DFT results

| crystal | case | method | onsite force constant Φ_ii of the copper atom along any direction [eV/Å²] |
|---|---|---|---|
| zinc-blende BP | copper incorporated on the boron sublattice, net charge -2 e | r2SCAN | 16.7 |